Computed values

According to DFT-LDA, Ru2Mo3 in #166 (remark: doubtful: it includes the strain energy of another functional's geometry) has an enthalpy of formation of 0.24 eV atom⁻¹.